[TASK on r2SCAN geometries] P-4m2 GaAlAs2 with 3.4×10²⁰ Mg atoms/cm³ occupying 3.12% of the Al positions, atomically ordered alloy, neutral dopants on a regular lattice, r2SCAN cell of the dopant-free crystal, SOC off (remark: the same calculation in HSE06 missed its lab check): hole optical mass from rigid-band filling of the pure host to the same carrier concentration = 0.464 m_0, unscreened plasma frequency ħω_p (rigid-band model of the undoped host, same hole density) = 1.01 eV
[DFT (r2SCAN)] non-crystalline In-Ga oxide of metal composition In:Ga = 1:5, In atom (bonded to 6 O; 2.94 Å from the defect) at interstitial H (charge +1; as a hydroxyl; nearest metals Ga at 2.3 Å, In at 2.6 Å, Ga at 2.7 Å, In at 2.9 Å and In at 2.9 Å) (remark: not checked against measurements; a learned potential made the glass; without the cell's charged background, about 0.2 eV higher per unit of positive charge; with the core hole its sign may differ): In 1s XPS binding energy shift (initial-state approximation) referenced to the mean of all In sites in the defect-free film = 0.52 eV, initial-state In 1s core-level binding energy shift relative to the same atom in the defect-free structure = 0.37 eV
[RPBE on r2SCAN+rVV10 geometries] shorted metal-ferroelectric-metal structure of Pca2_1 Hf0.5Zr0.5O2(001) with W(110) as top and bottom electrodes, 8 cation planes thick, ordered alloy, bcc W strained to fit the film, abrupt single-domain model, polarization counted from cubic fluorite, with 1/2 F added for each outermost cation at its top interface, at the top electrode (remark: the same calculation in r2SCAN+rVV10 missed its lab check; includes any change in the interface's bonding): change in electron Schottky barrier height on polarization reversal (P away from minus toward the electrode) = -0.75 eV
[rev-vdW-DF2] H2O adsorbed on Rh(211) precovered with 1.7 (Cp) per nm², 1.78 nm² cell (remark: the search may have missed a lower arrangement of the layer): closest O(ads)–Rh(surf) contact = 2.33 angstrom, d_max(O-H) within the adsorbate = 0.99 angstrom
[r2SCAN on HSE06 geometries] tetragonal SrTiO3 in I4/mcm, Ag on Ti's site, charge 0, spin 1/2, about C1 symmetry, nucleus: O with 1 Ti at 1.87 Å, 1 Ag at 2.10 Å and 3 Sr at 2.57 to 2.78 Å, 2.1 Å from the atom with the most spin (remark: this charge is never the stable one; some of the distortion may be the host's own): ¹⁷O NQCC = -4.77 MHz, N↑ − N↓ in the atom's Voronoi cell = 0.203 electrons
[DFT (r2SCAN)] amorphous In-Ga oxide (In:Ga = 3:1), O atom (bonded to 3 In and 1 Ga; 3.79 Å from the defect) at an O vacancy with one H 2.3 Å away (charge -1; as H on metal; the missing O was bonded to 3 In; the metals nearest to the vacant site are In at 1.3 Å, In at 2.0 Å, In at 2.5 Å, In at 3.7 Å and In at 3.8 Å) (remark: not checked against measurements; a learned potential made the glass; the structure isn't a minimum in HSE06; it may ionize in a larger cell; metals trap two of the electrons, and in HSE06 such forms are almost never as stable as charge +1; without the cell's charged background, about 0.2 eV higher per unit of positive charge; with the core hole its sign may differ): O 1s XPS binding energy shift (initial-state approximation) referenced to the mean of all O sites in the defect-free film = 0.08 eV, initial-state O 1s core-level binding energy shift relative to the same atom in the defect-free structure = -0.06 eV
[hybrid DFT (HSE06)] hexagonal GaN, manganese–calcium complex (Mn(Ga)–Ca(Ga)), charge -1, spin 2, about Cs symmetry, nucleus: Ga with 4 N at 1.94 to 1.95 Å, 3.12 Å from the atom with the most spin, mean of 2 alike: N↑ − N↓ in the atom's Voronoi cell = 0.003 electrons, integrated s spin density inside the atomic PAW sphere = 0.002 electrons, p contribution to the site's PAW-sphere spin magnetisation = 0.001 electrons
[BEEF-vdW on rescaled rev-vdW-DF2 geometries] Rh substituting for one Si atom at a depth of 0.7 Å in Si/Ti-terminated TiSi(210), axis convention b < c < a (remark: the same calculation in rev-vdW-DF2 missed its lab check on pure metals): substitutional energy of Rh at the Si site (μ_Rh and μ_Si from the pure solids) = 0.76 eV, energy of segregation from the corresponding site 5.0 Å deep to this site (negative if favorable) = -0.29 eV